Pt₆Rh₅Ni (Immm, No. 71); r2SCAN + SOC; orbital moments (spins along b, Ni) 0.042 μB; orbital moments (spins along a, Ni) 0.022 μB
CsMo(SO4)2 (P-3); r2SCAN + SOC; orbital moments (spins along c, Mo) -0.067 μB; orbital moments (spins along a, Mo) -0.070 μB
Al₄Co₅Mn (P4/mmm, No. 123); r2SCAN + SOC; orbital moments (spins along c, Mn) 0.013 μB; orbital moments (spins along a, Mn) 0.013 μB
RhPd2Pt8 (C2/m); r2SCAN + SOC; orbital moments (spins along [0.14 0 1], Rh) -0.003 μB; orbital moments (spins along [0.14 0 1], Pd) -0.007 μB; orbital moments (spins along [1 0 −0.14], Rh) 0.001 μB; orbital moments (spins along [1 0 −0.14], Pd) -0.005 μB
Ti₃MnMg₂S₈ (R3̄m, No. 166); r2SCAN + SOC; orbital moments (spins along c, Mn) 0.003 μB; orbital moments (spins along a, Mn) 0.004 μB
YCo9Zn2 (P4/mbm); r2SCAN + SOC; orbital moments (spins along c, Y) -0.015 μB; orbital moments (spins along a, Y) -0.022 μB
Mn2NiPtSb2 (R3m); r2SCAN + SOC; orbital moments (spins along c, Pt) -0.006 μB; orbital moments (spins along a, Pt) 0.005 μB
Fe5Sn (P-3m1); r2SCAN + SOC; orbital moments (spins along c, Sn) 0.004 μB; orbital moments (spins along a, Sn) 0.004 μB